## Ruddlesden–Popper Sr3Ti2O7, Mn at the Ti position, 1-in-8 replacement
HSE06 hybrid DFT results
remark: doubtful: it includes the strain energy of another functional's geometry
substitution energy: 4.8 eV

## Y4Pd2Ag (R-3m), Co substituting for Pd, 1 in 8
r²SCAN+rVV10 results
remark: doubtful: it includes the strain energy of another functional's geometry
substitution energy: 1.7 eV

## IrGe4 (No. 152), In at the Ge position (site 2 of 3), 1-in-24 replacement
optB88-vdW results
remark: doubtful: it includes the strain energy of another functional's geometry
substitution energy: 0.4 eV

## Ag2MnGeS4 (No. 82), P at the S position, 1-in-16 replacement
r²SCAN+rVV10 results
substitution energy: 1.7 eV